ordered Zr0.5Ti0.5Se1.5Te0.5 [Cm], under biaxial strain of -3% in the (100) plane, other dimensions fixed
functional: rev-vdW-DF2
density of states within about 0.2 eV of the Fermi energy: 0.296 states/eV per atom
total energy per atom referenced to zero strain: 17.77 meV/atom
⟨σ_∥⟩ (tension positive): -3.877 GPa